Relaxed structures from a DFT study of these cases:
- an O vacancy with added H near the interface of SiO2 on the polar faces of 4H-SiC
- an O vacancy near the interface of SiO2 on the polar faces of 4H-SiC

They can include metastable forms and reference structures, such as a clean host or a free molecule. Learned potentials proposed many of the starting structures, and made any amorphous part.

A periodic cell (C91H9O62Si120, charge +1), relaxed in r2SCAN:
282
Lattice="11.0972 0 0 -0.4268 11.089 0 -0.8096 0.6209 25.9901" pbc="T T T"
C 4.089 4.644 0.494
C 4.967 1.64 0.628
C 3.197 7.639 0.614
C 7.989 1.058 0.722
C 1.913 2.394 0.747
C 1.001 5.321 0.71
C 6.186 6.875 0.691
C 8.305 9.041 0.696
C 2.343 10.577 0.747
C 10.877 0.125 0.753
C 10.041 3.071 0.769
C 7.059 3.904 0.769
C 9.212 6.084 0.798
C 0.21 8.303 0.794
C 5.33 9.827 0.778
Si 3.655 2.904 1.222
Si 2.782 5.865 1.163
Si 6.624 2.188 1.342
Si 5.765 5.141 1.29
Si 7.881 7.334 1.347
Si 4.905 8.097 1.33
Si 1.921 8.833 1.336
Si 7.059 10.336 1.265
Si 1.485 0.675 1.375
Si 0.633 3.595 1.37
Si 8.763 4.333 1.38
Si -0.199 6.599 1.428
Si 10.011 9.513 1.375
Si 4.061 11.055 1.356
Si 9.659 1.381 1.484
C 2.772 5.853 3.117
C 6.615 2.16 3.229
C 3.642 2.905 3.153
C 0.64 3.621 3.25
C 5.748 5.121 3.19
C 7.896 7.328 3.229
C 4.898 8.08 3.212
C 1.926 8.815 3.224
C 7.055 10.322 3.186
C 4.055 11.045 3.235
C 1.489 0.678 3.254
C 9.622 1.399 3.32
C 8.757 4.367 3.254
C -0.201 6.581 3.281
C 10.021 9.531 3.254
Si 5.329 3.394 3.839
Si 2.361 4.133 3.815
Si 4.468 6.349 3.822
Si 1.517 7.081 3.847
Si 6.611 8.58 3.834
Si 6.19 0.438 3.858
Si 3.205 1.187 3.854
Si 0.23 1.906 3.914
Si 8.318 2.642 3.885
Si 10.465 4.853 3.887
Si 7.457 5.603 3.852
Si 9.601 7.813 3.886
Si 3.626 9.316 3.863
Si 0.639 10.035 3.878
Si 8.746 10.761 3.894
C 5.326 3.386 5.743
C 2.357 4.13 5.731
C 7.455 5.601 5.745
C 4.468 6.348 5.728
C 1.507 7.079 5.746
C 6.604 8.571 5.736
C 6.183 0.422 5.753
C 3.198 1.178 5.759
C 0.215 1.903 5.792
C 8.311 2.637 5.768
C 10.457 4.855 5.768
C 9.598 7.813 5.77
C 3.621 9.309 5.759
C 0.636 10.035 5.774
C 8.738 10.761 5.777
Si 1.494 0.674 6.405
Si 9.592 1.401 6.388
Si 6.598 2.143 6.38
Si 3.626 2.897 6.388
Si 0.653 3.633 6.383
Si 8.74 4.366 6.375
Si 5.742 5.116 6.364
Si 2.775 5.848 6.384
Si -0.203 6.583 6.374
Si 7.877 7.332 6.366
Si 4.897 8.072 6.374
Si 1.921 8.803 6.392
Si 10.023 9.537 6.401
Si 7.028 10.283 6.397
Si 4.05 11.031 6.393
C 7.869 7.335 8.245
C 1.487 0.673 8.299
C 9.585 1.395 8.264
C 6.588 2.13 8.267
C 3.62 2.888 8.293
C 0.652 3.63 8.265
C 8.738 4.361 8.256
C 5.734 5.114 8.252
C 2.767 5.844 8.287
C -0.205 6.584 8.254
C 4.894 8.067 8.274
C 1.915 8.8 8.287
C 10.019 9.539 8.289
C 7.021 10.283 8.293
C 4.041 11.024 8.295
Si 6.998 3.861 8.848
Si 9.168 6.117 8.836
Si 7.88 0.921 8.922
Si 4.889 1.654 8.948
Si 1.916 2.402 8.934
Si 10.046 3.11 8.858
Si 4.04 4.61 8.928
Si 1.059 5.348 8.919
Si 6.169 6.834 8.899
Si 3.195 7.568 8.926
Si 0.204 8.303 8.91
Si 8.302 9.048 8.91
Si 5.314 9.787 8.931
Si 2.337 10.525 8.926
Si -0.657 11.269 8.916
C 10.051 3.096 10.724
C 6.984 3.848 10.704
C 9.161 6.119 10.69
C 7.878 0.922 10.839
C 1.907 2.406 10.849
C 4.037 4.605 10.843
C 1.052 5.341 10.835
C 6.164 6.829 10.804
C 3.192 7.566 10.838
C 0.194 8.295 10.806
C 8.295 9.044 10.81
C 5.307 9.784 10.844
C 2.325 10.523 10.821
C -0.667 11.274 10.814
C 4.88 1.648 10.885
Si 8.731 4.354 11.119
Si 1.471 0.673 11.433
Si 5.769 5.09 11.409
Si -0.258 6.56 11.41
Si 7.88 7.299 11.404
Si 1.896 8.797 11.437
Si 10.012 9.541 11.408
Si 9.587 1.426 11.462
Si 6.604 2.162 11.466
Si 3.599 2.895 11.52
Si 0.603 3.619 11.471
Si 2.764 5.841 11.47
Si 4.898 8.06 11.483
Si 7.019 10.278 11.453
Si 4.016 10.997 11.499
C 8.733 4.336 12.846
C 1.468 0.668 13.301
C 5.808 5.075 13.298
C -0.29 6.528 13.318
C 7.894 7.268 13.31
C 1.872 8.79 13.32
C 10.006 9.554 13.283
C 7.014 10.275 13.349
C 9.578 1.452 13.447
C 6.613 2.17 13.41
C 0.559 3.618 13.436
C 2.778 5.852 13.383
C 4.908 8.052 13.443
C 4.005 10.975 13.434
C 3.574 2.908 13.501
Si 7.629 5.433 13.821
Si 8.349 2.875 13.901
Si 10.19 4.788 13.873
Si 4.545 6.292 13.949
Si 1.414 7.064 13.917
Si 9.592 7.809 13.862
Si 0.605 10.032 13.907
Si 8.723 10.782 13.937
Si 6.158 0.419 13.98
Si 3.147 1.134 14.015
Si 0.215 1.866 14.02
Si 5.34 3.405 13.988
Si 6.654 8.523 13.984
Si 2.24 4.187 14.062
Si 3.542 9.213 14.069
C 8.714 4.403 15.172
H 1.253 7.136 15.365
O 9.539 7.95 15.504
O 6.035 0.395 15.602
O 5.497 3.612 15.629
O 4.774 6.157 15.587
O 6.988 8.569 15.632
O 0.634 10.175 15.565
O 8.734 10.538 15.583
O 2.916 0.989 15.659
O 0.396 1.631 15.695
O 1.984 4.47 15.684
O 3.29 8.953 15.705
Si 8.49 9.025 16.119
Si 1.48 0.502 16.265
H 8.694 4.443 16.258
Si 5.164 4.902 16.546
H 10.371 1.692 17.08
Si 2.379 5.122 17.116
O 2.42 6.739 17.133
Si 6.191 0.733 17.151
Si 3.042 8.234 17.151
O 7.411 1.779 17.307
O 3.86 4.563 17.448
O 6.246 5.267 17.696
O 8.774 8.967 17.711
O 4.854 1.421 17.767
O 4.519 8.172 17.818
O 9.981 1.483 17.945
O 6.072 10.405 17.906
O 1.084 11.405 17.894
O 2.031 9.049 18.162
O 1.465 4.584 18.343
Si 8.576 2.119 18.365
O 8.702 3.739 18.523
O 8.895 6.441 18.717
Si 5.529 9.085 18.666
Si 8.341 7.937 18.842
Si 1.369 10.254 19.031
O 6.78 8.126 19.131
Si 4.492 2.184 19.151
O 2.924 2.558 19.234
Si 5.823 5.001 19.278
O 5.429 3.448 19.445
Si 8.647 5.014 19.502
Si 1.848 3.68 19.644
O 8.13 1.418 19.757
H 4.794 5.914 19.764
O 4.755 9.544 19.987
O 0.483 2.989 20.185
O 7.181 5.195 20.155
O 9.231 8.548 20.19
O 4.847 1.136 20.321
O 2.384 10.607 20.279
Si -0.638 9.85 20.621
O 9.748 4.853 20.667
Si 3.978 10.738 20.728
O 2.437 4.587 20.881
H 9.142 7.995 20.987
O 9.411 10.993 21.088
Si 8.707 1.115 21.225
Si -0.538 3.588 21.304
O 9.517 2.432 21.716
O 1.089 6.659 21.729
O -0.099 9.003 21.898
O 7.42 0.777 22.165
Si 1.673 5.203 22.18
O 4.526 10.632 22.246
O 0.398 4.209 22.491
Si 0.284 7.645 22.723
Si 5.654 11.494 23.06
O 9.998 6.878 23.167
O 2.547 5.48 23.507
O 5.266 1.587 23.77
O 1.206 7.956 23.998
O 8.888 4.496 24.075
O 4.176 3.713 24.215
O 2.668 1.601 24.343
O 9.795 2.057 24.307
O 5.097 6.016 24.29
O 3.978 8.218 24.256
O 6.712 8.265 24.261
O 2.415 10.144 24.323
O 8.737 10.399 24.311
O 6.183 10.665 24.324
O 0.029 11.266 24.312
Si 9.626 5.924 24.451
Si 3.714 5.179 24.607
Si 4.13 2.211 24.728
Si 5.354 7.532 24.816
Si 2.49 8.594 24.766
Si 7.351 9.685 24.841
Si 1.529 11.349 24.899
Si 9.662 11.65 24.884
Si 8.829 3.153 25.034
O 7.473 2.168 25.308
O -0.054 5.726 25.254
O 8.577 6.795 25.333
H 1.02 3.022 25.642
H 6.277 4.51 25.664
H -0.624 8.879 25.688
H 4.485 10.457 25.676

A periodic cell (C91H9O62Si120, charge +1), relaxed in r2SCAN:
282
Lattice="11.0972 0 0 -0.4268 11.089 0 -0.8096 0.6209 25.9901" pbc="T T T"
C 4.092 4.634 0.497
C 4.97 1.63 0.634
C 3.201 7.626 0.62
C 7.992 1.046 0.728
C 1.004 5.305 0.72
C 6.189 6.864 0.696
C 8.309 9.03 0.698
C 2.349 10.564 0.748
C 10.881 0.114 0.757
C 1.916 2.382 0.75
C 10.044 3.057 0.777
C 7.062 3.892 0.773
C 9.215 6.071 0.803
C 0.213 8.291 0.796
C 5.333 9.815 0.777
Si 3.658 2.895 1.223
Si 2.784 5.853 1.165
Si 6.627 2.177 1.345
Si 5.767 5.131 1.291
Si 7.884 7.323 1.348
Si 4.907 8.085 1.33
Si 1.925 8.82 1.336
Si 7.063 10.324 1.264
Si 1.489 0.663 1.374
Si 0.636 3.581 1.376
Si 8.766 4.322 1.383
Si -0.195 6.587 1.43
Si 10.014 9.502 1.375
Si 4.064 11.043 1.356
Si 9.662 1.369 1.488
C 2.774 5.843 3.122
C 6.617 2.151 3.232
C 3.644 2.897 3.155
C 5.75 5.112 3.192
C 7.898 7.319 3.231
C 4.9 8.072 3.214
C 1.928 8.806 3.227
C 7.056 10.312 3.187
C 4.057 11.036 3.237
C 1.491 0.668 3.255
C 9.624 1.389 3.324
C 0.642 3.61 3.256
C 8.758 4.358 3.257
C -0.199 6.572 3.285
C 10.023 9.522 3.256
Si 5.33 3.386 3.839
Si 2.363 4.125 3.816
Si 4.47 6.341 3.821
Si 1.518 7.072 3.848
Si 6.613 8.571 3.833
Si 6.192 0.429 3.858
Si 3.206 1.178 3.853
Si 0.232 1.896 3.916
Si 8.32 2.633 3.886
Si 10.467 4.844 3.888
Si 7.459 5.594 3.852
Si 9.603 7.804 3.886
Si 3.628 9.307 3.862
Si 0.641 10.026 3.877
Si 8.747 10.752 3.894
C 5.326 3.38 5.744
C 2.358 4.124 5.734
C 7.455 5.595 5.747
C 4.468 6.343 5.729
C 1.508 7.073 5.748
C 6.604 8.565 5.736
C 6.183 0.417 5.754
C 3.198 1.172 5.76
C 0.215 1.896 5.794
C 8.311 2.631 5.77
C 10.457 4.848 5.77
C 9.598 7.806 5.771
C 3.621 9.304 5.76
C 0.636 10.029 5.775
C 8.738 10.755 5.779
Si 1.495 0.668 6.404
Si 9.592 1.395 6.387
Si 6.598 2.137 6.378
Si 3.626 2.892 6.388
Si 0.653 3.627 6.382
Si 8.74 4.36 6.373
Si 5.742 5.11 6.362
Si 2.776 5.843 6.383
Si -0.203 6.577 6.372
Si 7.877 7.326 6.363
Si 4.897 8.066 6.372
Si 1.921 8.798 6.39
Si 10.023 9.531 6.399
Si 7.027 10.277 6.395
Si 4.05 11.026 6.391
C 7.867 7.332 8.244
C 1.486 0.67 8.3
C 9.583 1.392 8.264
C 6.586 2.128 8.267
C 3.619 2.885 8.295
C 0.651 3.627 8.266
C 8.736 4.357 8.256
C 5.731 5.111 8.252
C 2.766 5.84 8.287
C -0.206 6.581 8.253
C 4.892 8.065 8.273
C 1.914 8.797 8.287
C 10.017 9.535 8.288
C 7.018 10.28 8.292
C 4.039 11.021 8.295
Si 6.996 3.858 8.846
Si 9.167 6.114 8.833
Si 7.877 0.918 8.918
Si 4.886 1.652 8.947
Si 1.915 2.4 8.933
Si 10.044 3.108 8.855
Si 4.038 4.606 8.927
Si 1.058 5.346 8.915
Si 6.167 6.831 8.895
Si 3.193 7.565 8.922
Si 0.203 8.3 8.905
Si 8.299 9.046 8.905
Si 5.311 9.785 8.928
Si 2.336 10.523 8.924
Si -0.658 11.266 8.913
C 10.048 3.097 10.722
C 6.98 3.849 10.703
C 9.159 6.119 10.686
C 7.872 0.923 10.834
C 4.034 4.604 10.845
C 1.05 5.342 10.832
C 6.16 6.829 10.8
C 3.189 7.565 10.834
C 0.192 8.294 10.802
C 8.29 9.044 10.805
C 5.302 9.785 10.843
C 2.324 10.523 10.823
C -0.669 11.274 10.813
C 4.875 1.649 10.889
C 1.905 2.405 10.852
Si 8.728 4.355 11.115
Si 1.47 0.671 11.429
Si 5.766 5.091 11.408
Si -0.261 6.56 11.406
Si 7.876 7.298 11.396
Si 1.894 8.795 11.43
Si 10.007 9.54 11.398
Si 7.014 10.28 11.446
Si 9.58 1.426 11.451
Si 6.601 2.165 11.465
Si 3.595 2.895 11.524
Si 0.6 3.623 11.465
Si 2.761 5.841 11.467
Si 4.894 8.06 11.476
Si 4.015 11 11.501
C 8.729 4.34 12.843
C 1.465 0.667 13.308
C 5.802 5.078 13.298
C -0.293 6.531 13.315
C 7.886 7.269 13.298
C 1.87 8.791 13.315
C 9.999 9.552 13.272
C 7.007 10.279 13.34
C 9.567 1.452 13.433
C 6.607 2.177 13.409
C 0.555 3.626 13.432
C 2.774 5.856 13.38
C 4.902 8.055 13.431
C 4.004 10.982 13.445
C 3.566 2.911 13.519
Si 7.624 5.438 13.817
Si 8.342 2.881 13.895
Si 10.183 4.794 13.87
Si 4.542 6.299 13.947
Si 1.411 7.066 13.914
Si 9.582 7.808 13.854
Si 0.594 10.021 13.885
Si 8.715 10.778 13.929
Si 6.163 0.428 13.985
Si 3.146 1.137 14.023
Si 0.198 1.877 13.977
Si 5.336 3.413 13.998
Si 6.645 8.525 13.971
Si 2.234 4.202 14.071
Si 3.543 9.217 14.061
C 8.71 4.407 15.169
H 1.257 7.145 15.363
O 9.522 7.947 15.489
O 6.065 0.43 15.609
O 5.488 3.63 15.637
O 4.77 6.175 15.586
O 6.964 8.571 15.61
O 0.61 10.156 15.559
O 8.726 10.529 15.57
O 2.889 0.975 15.691
O 0.358 1.639 15.667
O 1.97 4.517 15.69
O 3.293 8.975 15.695
Si 8.465 9.011 16.117
Si 1.427 0.499 16.189
H 8.688 4.453 16.255
Si 5.162 4.925 16.553
H 10.294 1.778 16.955
Si 2.369 5.179 17.123
Si 6.239 0.754 17.162
O 2.398 6.804 17.168
Si 3.05 8.291 17.155
O 7.499 1.765 17.316
O 3.847 4.613 17.448
O 6.251 5.267 17.698
O 8.737 8.975 17.686
O 4.912 1.482 17.757
O 4.515 8.219 17.832
O 10.08 1.585 17.891
O 6.081 10.43 17.919
O 0.807 11.454 17.918
O 2.029 9.212 18.09
H 0.374 0.877 18.161
O 1.458 4.617 18.342
Si 8.625 2.157 18.397
O 8.744 3.765 18.547
O 8.898 6.483 18.724
Si 5.563 9.098 18.688
Si 8.408 8.016 18.936
Si 4.495 2.217 19.142
O 6.804 8.156 19.15
O 2.911 2.564 19.177
Si 1.284 10.153 19.188
Si 5.848 5.032 19.292
O 5.4 3.49 19.47
Si 8.682 5.076 19.515
Si 1.856 3.701 19.632
O 8.241 1.391 19.756
H 4.831 5.965 19.767
O 4.752 9.568 19.988
O 9.274 8.636 20.145
O 0.494 2.99 20.167
O 7.206 5.184 20.164
O 4.823 1.157 20.307
O 2.378 10.613 20.311
O 9.79 4.873 20.667
Si -0.768 9.718 20.705
Si 3.984 10.756 20.735
O 2.458 4.587 20.87
O 9.473 11.022 21.177
Si 8.758 1.114 21.264
Si -0.519 3.603 21.303
O 9.529 2.463 21.727
O 1.103 6.655 21.726
O -0.045 9.02 21.972
O 7.434 0.804 22.162
Si 1.694 5.207 22.174
O 4.54 10.661 22.246
O 0.436 4.194 22.486
Si 0.276 7.623 22.73
Si 5.677 11.505 23.065
O 10.019 6.834 23.186
O 2.572 5.477 23.497
O 5.292 1.591 23.787
O 1.212 7.9 24.018
O 8.886 4.477 24.085
O 4.173 3.7 24.222
O 2.688 1.573 24.343
O 9.793 2.041 24.309
O 5.112 5.999 24.301
O 3.982 8.198 24.262
O 6.716 8.252 24.272
O 2.407 10.114 24.321
O 8.748 10.383 24.318
O 6.201 10.656 24.316
O 0.036 11.262 24.319
Si 9.633 5.903 24.46
Si 3.723 5.17 24.609
Si 4.14 2.2 24.735
Si 5.359 7.518 24.82
Si 2.486 8.564 24.765
Si 7.361 9.67 24.839
Si 1.537 11.328 24.897
Si 9.668 11.637 24.887
Si 8.832 3.138 25.04
O 7.478 2.154 25.317
O -0.054 5.686 25.273
O 8.585 6.779 25.342
H 1.022 3.013 25.645
H 6.282 4.499 25.668
H -0.62 8.865 25.691
H 4.488 10.444 25.675

A periodic cell (C91H9O62Si120, charge +1), relaxed in r2SCAN:
282
Lattice="11.0972 0 0 -0.4268 11.089 0 -0.8096 0.6209 25.9901" pbc="T T T"
C 4.089 4.649 0.496
C 4.958 1.646 0.636
C 3.199 7.64 0.612
C 7.987 1.061 0.718
C 1.911 2.397 0.749
C 1.002 5.32 0.714
C 6.189 6.879 0.685
C 8.315 9.048 0.675
C 2.341 10.576 0.745
C 10.874 0.126 0.758
C 10.041 3.071 0.772
C 7.059 3.906 0.764
C 9.213 6.085 0.796
C 0.211 8.303 0.79
C 5.331 9.83 0.77
Si 3.651 2.911 1.229
Si 2.782 5.867 1.164
Si 6.621 2.191 1.339
Si 5.765 5.145 1.288
Si 7.884 7.336 1.339
Si 4.906 8.099 1.326
Si 1.923 8.831 1.334
Si 7.06 10.339 1.257
Si 1.488 0.679 1.377
Si 0.633 3.597 1.375
Si 8.762 4.336 1.379
Si -0.198 6.599 1.428
Si 10.014 9.511 1.375
Si 4.059 11.056 1.355
Si 9.654 1.386 1.486
C 2.772 5.854 3.116
C 6.615 2.162 3.224
C 3.641 2.908 3.154
C 5.749 5.123 3.185
C 7.898 7.332 3.22
C 4.899 8.082 3.207
C 1.927 8.816 3.221
C 10.021 9.532 3.25
C 7.057 10.322 3.177
C 4.055 11.046 3.232
C 1.489 0.679 3.252
C 9.622 1.4 3.319
C 0.64 3.621 3.252
C 8.757 4.369 3.251
C -0.201 6.583 3.279
Si 5.33 3.397 3.837
Si 2.361 4.136 3.816
Si 7.458 5.606 3.847
Si 4.469 6.351 3.819
Si 1.518 7.082 3.846
Si 6.612 8.581 3.829
Si 6.191 0.439 3.853
Si 3.206 1.188 3.853
Si 0.23 1.907 3.915
Si 8.317 2.644 3.883
Si 10.465 4.854 3.886
Si 9.602 7.814 3.883
Si 3.627 9.316 3.86
Si 0.64 10.036 3.876
Si 8.746 10.762 3.891
C 6.185 0.423 5.747
C 5.328 3.387 5.738
C 2.358 4.131 5.729
C 7.457 5.603 5.739
C 4.469 6.349 5.723
C 1.509 7.08 5.742
C 6.605 8.572 5.729
C 3.199 1.179 5.755
C 0.216 1.904 5.789
C 8.311 2.638 5.764
C 10.458 4.856 5.765
C 9.599 7.814 5.765
C 3.622 9.31 5.754
C 0.637 10.036 5.769
C 8.739 10.762 5.772
Si 1.496 0.675 6.403
Si 9.593 1.402 6.384
Si 6.599 2.144 6.376
Si 3.627 2.899 6.386
Si 0.654 3.634 6.38
Si 8.741 4.367 6.371
Si 5.743 5.117 6.359
Si 2.777 5.85 6.381
Si -0.202 6.584 6.371
Si 7.878 7.333 6.361
Si 4.899 8.073 6.369
Si 1.922 8.804 6.389
Si 10.025 9.538 6.397
Si 7.029 10.284 6.393
Si 4.051 11.032 6.389
C 8.739 4.361 8.249
C 5.735 5.115 8.245
C -0.203 6.585 8.248
C 7.87 7.336 8.238
C 1.489 0.674 8.294
C 9.586 1.395 8.258
C 6.589 2.131 8.26
C 3.622 2.889 8.288
C 0.654 3.631 8.26
C 2.769 5.845 8.282
C 4.895 8.068 8.267
C 1.917 8.801 8.281
C 10.02 9.539 8.282
C 7.022 10.284 8.286
C 4.043 11.025 8.289
Si 7 3.861 8.842
Si 9.17 6.117 8.83
Si 7.882 0.922 8.916
Si 4.89 1.654 8.944
Si 1.918 2.403 8.93
Si 10.047 3.111 8.853
Si 4.041 4.61 8.924
Si 1.061 5.349 8.914
Si 6.17 6.834 8.892
Si 3.196 7.569 8.92
Si 0.207 8.304 8.904
Si 8.304 9.049 8.903
Si 5.315 9.787 8.925
Si 2.34 10.526 8.922
Si -0.655 11.27 8.911
C 10.054 3.097 10.717
C 6.986 3.849 10.696
C 9.164 6.119 10.681
C 7.88 0.923 10.829
C 1.91 2.406 10.843
C 4.039 4.605 10.837
C 1.055 5.341 10.827
C 6.165 6.829 10.793
C 3.193 7.566 10.83
C 0.197 8.295 10.798
C 8.296 9.045 10.8
C 5.308 9.784 10.835
C 2.329 10.523 10.817
C -0.664 11.275 10.806
C 4.882 1.648 10.881
Si 8.734 4.355 11.113
Si 1.474 0.672 11.426
Si 5.771 5.091 11.402
Si -0.255 6.559 11.404
Si 7.881 7.298 11.392
Si 1.899 8.797 11.433
Si 10.014 9.542 11.399
Si 7.02 10.28 11.443
Si 9.589 1.426 11.454
Si 6.607 2.163 11.46
Si 3.602 2.895 11.517
Si 0.605 3.62 11.465
Si 2.765 5.841 11.466
Si 4.898 8.059 11.474
Si 4.021 10.997 11.498
C 8.736 4.336 12.839
C 1.472 0.667 13.292
C 5.811 5.075 13.29
C -0.287 6.528 13.309
C 7.894 7.267 13.29
C 1.875 8.79 13.316
C 10.009 9.553 13.27
C 7.014 10.276 13.333
C 9.581 1.45 13.436
C 6.617 2.172 13.4
C 0.562 3.619 13.427
C 2.779 5.852 13.377
C 4.906 8.049 13.427
C 4.013 10.976 13.435
C 3.577 2.908 13.498
Si 7.632 5.435 13.812
Si 9.59 7.808 13.846
Si 8.353 2.875 13.893
Si 10.193 4.789 13.866
Si 4.548 6.291 13.943
Si 1.416 7.064 13.913
Si 0.605 10.031 13.899
Si 8.722 10.777 13.925
Si 6.167 0.423 13.98
Si 3.15 1.133 14.011
Si 0.219 1.865 14.004
Si 5.345 3.405 13.983
Si 6.65 8.522 13.96
Si 2.242 4.189 14.058
Si 3.548 9.211 14.066
C 8.718 4.403 15.165
H 1.257 7.135 15.362
O 9.524 7.941 15.481
O 6.073 0.426 15.605
O 5.511 3.612 15.621
O 4.778 6.152 15.581
O 6.963 8.563 15.599
O 0.633 10.175 15.556
O 8.721 10.525 15.562
O 2.918 0.983 15.654
O 0.407 1.636 15.676
O 1.981 4.477 15.679
O 3.307 8.948 15.702
Si 8.464 9.008 16.099
Si 1.479 0.5 16.257
H 8.698 4.446 16.252
Si 5.173 4.899 16.542
H 10.393 1.777 16.996
Si 2.387 5.125 17.112
O 2.439 6.742 17.134
Si 6.195 0.745 17.163
Si 3.074 8.234 17.154
O 7.409 1.792 17.376
O 3.864 4.551 17.434
O 4.848 1.447 17.748
O 6.251 5.26 17.694
O 8.721 8.961 17.668
O 4.548 8.171 17.824
O 10.026 1.566 17.871
O 6.051 10.42 17.919
O 1.08 11.405 17.886
O 2.062 9.06 18.16
O 1.474 4.587 18.34
Si 8.625 2.138 18.367
O 8.701 3.744 18.611
Si 5.557 9.081 18.686
O 8.895 6.484 18.752
Si 8.4 8.018 18.92
Si 1.386 10.26 19.021
Si 4.493 2.198 19.14
O 2.92 2.555 19.244
O 6.809 8.165 19.176
Si 5.828 5.014 19.28
O 5.425 3.459 19.453
Si 8.646 5.076 19.537
Si 1.848 3.686 19.644
O 8.311 1.297 19.742
H 4.785 5.923 19.743
O 4.746 9.54 19.994
O 9.282 8.693 20.106
O 0.471 3.011 20.191
O 7.168 5.208 20.176
O 4.873 1.138 20.296
O 2.385 10.638 20.27
Si -0.624 9.664 20.562
O 9.75 4.897 20.703
Si 3.978 10.748 20.709
O 2.443 4.587 20.883
Si 8.662 1.197 21.284
Si -0.533 3.636 21.31
O 9.377 10.942 21.445
O 9.507 2.482 21.735
O 1.097 6.662 21.721
O -0.039 9.028 21.933
O 7.364 0.873 22.176
Si 1.685 5.213 22.178
O 4.503 10.659 22.241
H 9.35 10.607 22.375
O 0.414 4.217 22.505
Si 0.281 7.633 22.72
Si 5.611 11.512 23.071
O 10.013 6.869 23.185
O 2.555 5.497 23.505
O 5.244 1.586 23.812
O 1.209 7.936 24.004
O 8.887 4.495 24.077
O 4.159 3.717 24.218
O 2.647 1.605 24.35
O 9.799 2.061 24.308
O 5.1 6.015 24.293
O 3.982 8.224 24.254
O 6.714 8.265 24.254
O 2.406 10.14 24.318
O 8.741 10.42 24.25
O 6.194 10.666 24.296
O 0.019 11.259 24.312
Si 9.632 5.923 24.453
Si 3.712 5.187 24.609
Si 4.101 2.223 24.748
Si 5.355 7.533 24.811
Si 2.487 8.587 24.76
Si 7.352 9.683 24.821
Si 1.525 11.343 24.898
Si 9.666 11.666 24.905
Si 8.83 3.16 25.038
O 7.481 2.165 25.304
O -0.055 5.707 25.265
O 8.581 6.795 25.334
H 1.02 3.029 25.643
H 6.278 4.514 25.659
H -0.619 8.873 25.684
H 4.482 10.46 25.668
